Computed values

## cubic NbTaSc6O2 (Fm-3m)
DFT-PBEsol results
bulk modulus B: 115 GPa

## HgGa4As4Te (R3m)
PET-OMat-S (machine-learned potential) results
bulk modulus B: 52 GPa

## trigonal Pb3SnCGe3 (P3m1)
DFT-PBEsol results
bulk modulus B: 51 GPa

## MgYAgAu (I4/mmm)
HSEsol results
bulk modulus B: 79 GPa

## rhombohedral WCu2Br6 (R-3)
rVV10 results
bulk modulus B: 24 GPa

## trigonal HgCd3S2Te2 (P3m1)
Stillinger-Weber (force field) results
bulk modulus B: 48 GPa

## Sr2PdH4 (I4/mmm)
DFT-PBEsol results
bulk modulus B: 42 GPa

## trigonal InGeTe3 (P-31m)
rVV10 results
bulk modulus B: 32 GPa

## triclinic Ge4RuP4 (P1)
PET-MAD-S 1.6 (machine-learned potential) results
bulk modulus B: 97 GPa

## monoclinic InNaCs2I4 (P2/m)
DFT-PBEsol results
bulk modulus B: 13 GPa

## hexagonal In2Ni4YLa (P-6m2)
PET-OMat-S (machine-learned potential) results
bulk modulus B: 82 GPa

## monoclinic Pb3Nb2TiMg6 (C2/m)
DFT-PBEsol results
bulk modulus B: 76 GPa

## CdZn4S2Se3 (R3m)
MACE-MPA-0+D3(BJ) (machine-learned potential) results
bulk modulus B: 64 GPa

## K2CdSnS4 (C2)
DFT-PBEsol results
bulk modulus B: 23 GPa

## KAuS (Cmcm)
DFT-PBEsol results
bulk modulus B: 16 GPa

## tetragonal RhCs2F5 (P4/mmm)
DFT-HSE06 results
bulk modulus B: 24 GPa